Computed values

[r2SCAN] Rb₃P₆N₁₁ (P4₁32, no. 213): electron effective mass = 0.64 m_e
[r2SCAN] Rh4Zn3Ga (P4/mmm): theoretical band gap = 0.00 eV
[r2SCAN] ZrNi₂Ge₃ (I4/mmm, no. 139): reflectance (450 nm) = 55 %, reflectance (550 nm) = 53 %, reflectance (633 nm) = 56 %, reflectance (650 nm) = 57 %
[r²SCAN+U] NaNp₂F₉ (Pnma, no. 62): magnetisation = 0.42 T